DFT results

* tetragonal HfNb₂In (space group P4/mmm): r²SCAN nearest neighbours (Hf–In) 2.90 Å, nearest neighbours (Nb–Nb) 2.90 Å